With rev-vdW-DF2, we obtain for CH$_{3}$CHC(O)CHCCHCHCH* on Ru(0001) a net atoms-in-molecules (AIM) charge of the adsorbate of -1.33 e, an adsorption-induced work function change at a coverage of one adsorbate per 1.02 nm² of -0.84 eV and an ω$_{max}$ of the adsorbate (harmonic) of 3040 cm-1.

With r²SCAN+rVV10, we obtain for the reaction Si-N + H2 → Si-H + H-N of one molecule with one Si-N bond in SiOCN (amorphous, 11 at% H, model formula Si$_{40}$O$_{40}$N$_{18}$C$_{10}$H$_{14}$) (mean over 3 typical bonds) (remark: this method missed its lab check on reaction energies; the glass is a bond-switching model; at some sites the attacked bond doesn't fully break) an E(product) − E(empty glass) − E(free molecule) of 1.74 eV.

Calculations on the Ni adatom on Ni/Si-terminated MnP-type NiSi(010) (ideal cut) with r²SCAN + transition-state theory with r²SCAN vibrations (remark: this method missed its lab check on pure metals' adatoms; its lowest form is Si vacancy plus Si on Ni's site plus 2 × Ni adatom; this ideal face wouldn't be stable in equilibrium) yield a log10[D$_{d}$ (cm²/s)] along [100] at T = 300 °C of -10.6.

With PBEsol, we obtain for diffusion of the Mo self-interstitial along the (112)[1-10] symmetric tilt grain boundary in C11b MoSi2 (remark: not checked against measurements) a migration barrier along [1$\bar{1}$0] of 2.41 eV.

With r²SCAN+rVV10, we obtain for the etch step (*O)3SiF + HCl(g) + H2O(g) → (*O)2SiClF + *OH + H2O(g) (HCl breaking the Si-O back bond, with H2O as the proton's relay) on amorphous SiO$_{2}$ surface with a coverage of 4.1 OH/nm² (at the Si that starts bonded to F at 1.58, O at 1.60, O at 1.61 and O at 1.63 Å, whose 1.63 Å bond breaks, 1.45 nm² cell) (remark: one patch of a glass that a learned potential made; one site of one small amorphous model; the reference surface relaxed to a lower form; the surface is metastable, as it has a lower form) a product Si-Cl bond length (new bond) of 2.01 Å and a product O-H bond length (new bond) of 0.96 Å.

Calculations on the loss of H⁺ from [Co(C$_{2}$H$_{3}$O$_{2}$)(H$_{2}$O)$_{5}$]⁺ to give [Co(C$_{2}$H$_{3}$O$_{2}$)(OH)(H$_{2}$O)$_{4}$] in water (ligand, in any protonation state: acetate) with LC-ωPBE-D3(BJ)/SMD//B3LYP-D4 with no outer waters and a literature proton hydration energy (remark: the same calculation in ωB97M-V/SMD missed its lab check; the method's mean absolute error on like measurements is 4.1 log units) yield a dissociation constant (pKa, 25 °C) of 13.1.

With optB88-vdW//rev-vdW-DF2, we obtain for the bond scission step c-[C(CC)CCH(O)CCHCH]* → c-[CCCH(O)CCHCH]* + C2* on Mo(111) (remark: not checked against measurements) a reaction energy for separately adsorbed reactants and products of 0.04 eV.

With LDA, we obtain for a bilayer of WSSe (Se-W-S from the bottom) on WSe2 sliding from AbA BcB to AbA CaC stacking (sites lettered from the bottom, anions in capitals, strained to a common lattice) (remark: not checked against measurements) a lattice constant of 3.220 Å, a change in the electrostatic potential discontinuity, top-side minus bottom-side vacuum of 115.4 mV, a 2D ferroelectric polarization (half the magnitude of the out-of-plane dipole change per area on switching) of 0.511 pC/m, a sliding energy barrier from AbA CaC stacking of 17.53 meV per unit cell, a sliding barrier per unit area E$_{b}$/A from AbA CaC stacking of 1.953 meV Å⁻² and a sliding barrier (out of AbA BcB stacking) of 17.05 meV per unit cell.